Compound, Case, Functional, Mean coordination bond length ⟨Bi–NH3⟩ [Å], Mean Bi–O(aqua) distance [Å], "Hydrogen-bond number NHB (donor: solute, acceptor: outer waters)", H-bond count with outer waters (solute as acceptor)
aqueous [Bi(NH3)6(H2O)2]³⁺, "dodecahedral, singlet", B3LYP-D4/C-PCM with 12 explicit outer waters, 2.563, 2.819, 12, 2